Computed values

Crystal, Space group, System, Method, Result
orthorhombic lead strontium copper oxide PbSrCuO3, "Imm2, #44", lattice fixed to that of BaSrCuO3, LDA, density of states N(E) averaged over approximately E_F ± 0.2 eV 0.124 states/eV per atom
β-tungsten disilicide, -, -4.5% (0001) biaxial strain, PBEsol, strain-induced change in total energy 88.63 meV atom⁻¹; mean in-plane stress σ_∥ (positive = tensile) -26.31 GPa